{"compound": "In2Se2.889O0.111", "space_group": "P6_1", "system": "random solid solution", "method": "r²SCAN+rVV10", "mean nearest neighbour distances (In–Se) [Å]": 2.67, "mean nearest neighbour distances (In–O) [Å]": 2.13}
{"compound": "BNa3P2", "space_group": "P2_1/c", "system": "Si-for-P substitution (SiP), 4e site (0.0, 0.72, 0.36)", "method": "r²SCAN with HSE06 band edges", "unpaired electrons (charge +1)": 2, "unpaired electrons (charge 0)": 1, "unpaired electrons (charge -1)": 0.00}